Calculated properties

When a neutral Hf vacancy defect (VHf) in HfN (Fm$\bar{3}$m) (chemical potentials bounded by the elemental phases or spontaneous vacancy formation, competing compounds not considered) is calculated with optB86b-vdW on r2SCAN geometries (remark: not checked against measurements), the Hf-rich formation energy is 1.66 eV and the N-rich formation energy is 0.00 eV.
When zirconium atom replacing molybdenum next to a missing selenium atom in a free-standing 2H-MoSe$_{2}$ monolayer is calculated with rev-vdW-DF2 (remark: not checked against measurements), the association energy (isolated defects minus complex) for neutral pair from neutral constituents is 0.25 eV.
When the elementary step SiF$_{2}$CH$_{3}$* + * → CH$_{3}$* + SiF$_{2}$* on Si-terminated NiSi$_{2}$(111) is calculated with rev-vdW-DF2 (remark: this method missed its lab check), the intrinsic activation energy of the surface step, from the adsorbed reactant is 1.53 eV.
When a trivalent silicon defect (neighbors: 2 Ge + 1 O) near the interface of Si-lattice-matched strained Si$_{0.75}$Ge$_{0.25}$(001) with a HfO$_{2}$-on-SiO$_{2}$ dielectric (0.4 Å into the Si0.75Ge0.25 from interface 4, the lower (001) face of Si0.75Ge0.25 against SiO2, total charge 0, reaction: among the atoms of Si-H + HCl, a step that breaks Si-H, O-H and Hf-Cl and forms Si-Cl and H-H) is calculated with r2SCAN+rVV10 (remark: one path at one site in one model; the products have a lower arrangement; not checked against measurements), the ΔE = E$_{final}$ − E$_{initial}$ is 1.14 eV.